Calculated properties

LaV3O9 [Pna21]; PBEsol; density: 5.18 g/cm³; energy above competing phases: 110 meV/atom
CaRh5In4 [C2/m]; PBEsol; density: 10.16 g/cm³; energy above competing phases: -7 meV/atom; states at Fermi level: 0.19 per eV per atom
RbAlTaO3F3 [Ima2]; r2SCAN; density: 5.12 g/cm³; energy above competing phases: 8 meV/atom; cohesive energy: 5.95 eV/atom
Sc23TaSe24S24 [P1]; r2SCAN; density: 4.22 g/cm³; energy above competing phases: 88 meV/atom; cohesive energy: 4.88 eV/atom; states at Fermi level: 0.08 per eV per atom
NiCo4Te4 [P-1]; r2SCAN; density: 7.84 g/cm³; energy above competing phases: 155 meV/atom; cohesive energy: 3.61 eV/atom; states at Fermi level: 0.82 per eV per atom
NaSr5Ca2MnMo7O32 [P-4]; r2SCAN+rVV10; density: 4.46 g/cm³; energy above competing phases: 28 meV/atom; cohesive energy: 5.79 eV/atom
Nd28C2O41 [P-1]; r2SCAN; density: 7.10 g/cm³; energy above competing phases: 24 meV/atom
Ca2InNb3O10 [P21/m]; r2SCAN; density: 4.67 g/cm³; energy above competing phases: 57 meV/atom; cohesive energy: 6.29 eV/atom
CaFe4Pt2 [P42/mnm]; r2SCAN; density: 9.59 g/cm³; energy above competing phases: 132 meV/atom; cohesive energy: 4.89 eV/atom; states at Fermi level: 0.57 per eV per atom
CrZrO5 [Pnma]; r2SCAN; density: 2.95 g/cm³; energy above competing phases: 24 meV/atom; cohesive energy: 5.90 eV/atom
CsK2SnBS5 [P-1]; r2SCAN+rVV10; density: 2.94 g/cm³; energy above competing phases: 29 meV/atom; cohesive energy: 3.83 eV/atom
Mn3Si2O(PO4)6 [R-3c]; r2SCAN+U; density: 2.93 g/cm³; energy above competing phases: 24 meV/atom
FeCo5Si2 [P4/mmm]; r2SCAN; density: 7.87 g/cm³; energy above competing phases: -6 meV/atom; cohesive energy: 5.02 eV/atom; states at Fermi level: 0.38 per eV per atom
Zr7Sn15TaTcO48 [P1]; r2SCAN; density: 6.54 g/cm³; energy above competing phases: 123 meV/atom; cohesive energy: 5.66 eV/atom
AgV4S8 [Cm]; r2SCAN; density: 3.78 g/cm³; energy above competing phases: 26 meV/atom; cohesive energy: 4.44 eV/atom; states at Fermi level: 0.17 per eV per atom
Co7PtAs16O48 [C2/m]; r2SCAN+U; density: 5.89 g/cm³; energy above competing phases: 23 meV/atom
BaLaAlOsSiO3 [P4/nmm]; r2SCAN; density: 7.61 g/cm³; energy above competing phases: 107 meV/atom; cohesive energy: 6.22 eV/atom; states at Fermi level: 0.18 per eV per atom
HfNbC [P3m1]; r2SCAN; density: 10.40 g/cm³; energy above competing phases: 97 meV/atom; cohesive energy: 7.44 eV/atom; states at Fermi level: 0.63 per eV per atom
CsHf10CoZn3Bi4 [P4mm]; r2SCAN; density: 10.67 g/cm³; energy above competing phases: 48 meV/atom; cohesive energy: 4.60 eV/atom; states at Fermi level: 0.55 per eV per atom
L10 iron palladium; r2SCAN; density: 9.83 g/cm³; energy above competing phases: 4 meV/atom; cohesive energy: 4.49 eV/atom; states at Fermi level: 0.61 per eV per atom
NiCo4Te10 [C2/m]; r2SCAN; density: 7.69 g/cm³; cohesive energy: 3.23 eV/atom; states at Fermi level: 0.464 per eV per atom
ScMgSbTe [P4/mmm]; r2SCAN; density: 5.09 g/cm³; energy above competing phases: 94 meV/atom; cohesive energy: 3.64 eV/atom; states at Fermi level: 0.03 per eV per atom
β-NiGa; r2SCAN; density: 8.95 g/cm³; cohesive energy: 4.11 eV/atom; states at Fermi level: 0.40 per eV per atom
In2W3Mo3Se3S3 [P-6], no spin; r2SCAN+rVV10; density: 7.85 g/cm³; cohesive energy: 5.14 eV/atom